Calculated properties

When cubic Pu<sub>4</sub>SbP<sub>3</sub> (No. 221) is calculated with HSE06 (remark: doubtful: it includes the strain energy of another functional's geometry), the mixing energy relative to PuSb and PuP in the Fm-3m structure is 53.27 meV atom⁻¹.